Within HISS, the (0 0 1) face of AuBiO2 (P2_1/m, monoclinic) (11.8 Å thick film) (remark: doubtful: it includes the strain energy of another functional's geometry) is found to have a surface energy of 0.14 J/m2. Within MS-B86bl, the (1 0 1) face of MoIr3Al2 (P4/mmm, tetragonal) (13.8 Å thick film) (remark: doubtful: it includes the strain energy of another functional's geometry) is found to have a surface energy of 2.89 J/m2.